Calculations on Ti4CoAlN2 (space group P-6m2) (+3% uniaxial strain along [0001]) with r2SCAN yield a calculated band gap of 0.0 eV.